Computed values

Calculations on Ru₅NiNb₄Ti₂ in #139 with DFT (PBEsol) yield a speed of sound (shear waves, polycrystal) of 2.736 km/s and a Debye temperature (elastic) of 373.8 K.

With DD-r2SCANH, we obtain for ZnRb₂I₃Cl in #71 a theoretical bandgap of 3.7 eV.

With DFT (PBEsol), we obtain for AlV₂ in #139 a mean atomic volume of 14 Å^3/atom.

Calculations on In₄NAs₂Sb in #82 with M05-2X yield a theoretical bandgap of 1.9 eV.

With r2SCAN+rVV10+SOC, we obtain for InCuMg₂S₄ in #121 a theoretical min. direct gap of 1.465 eV.

With DFT (r2SCAN), we obtain for Ba2CdF6 in P-3m1 a mean atomic volume of 16 Å^3/atom.

With MS-B86bl, we obtain for FeVSb in #216 a mean atomic volume of 16 Å^3/atom.

With HISS, we obtain for CrTi₂Mg in #123 (keeping the MgTi₂Mo lattice) a density of states within about 0.2 eV of the Fermi energy of 0.265 states/eV per atom and a mean Fermi velocity ⟨v_F⟩ of 2.066 10⁵ m/s.

With DFT (PBEsol), we obtain for CaZrSb2 in R3m a lowest zone-centre optic mode frequency (negative when imaginary) of 112.3 cm⁻¹.

With DFT (PBEsol), we obtain for TaTlBa₂O₆ in #225 ([001] axis strained uniaxially by +1.6%) a theoretical bandgap of 2.5 eV.

Calculations on Sc₂S₃ in #15 with DFT (r2SCAN) yield a mean atomic volume of 21 Å^3/atom.

With PET-OMat-S (machine-learned potential), we obtain for Cu₂AgPS₄ in #31 (biaxial ε_∥ = -0.8%, (001) plane) a mean atomic volume of 19 Å^3/atom.

Calculations on In₂RbCsCl₆ in #8 with DFT (PBEsol) yield a formation energy of -1.5 eV per atom.

With hybrid DFT (HSE06), we obtain for Cd3ZnSe3Te in Cm (-0.75% uniaxial strain along [100]) a maximum distance from Te to its first-shell neighbors of 2.804 Å and an average strain perpendicular to the loading direction of 0.254 %.

With optB88-vdW, we obtain for TiMo5Ge2 in P-4m2 a density of states within about 0.2 eV of the Fermi energy of 0.497 states/eV per atom.

With PET-OMat-S (machine-learned potential), we obtain for PdErSb in #216 (remark: without LO-TO splitting) an ω_max(Γ) of 145 cm⁻¹.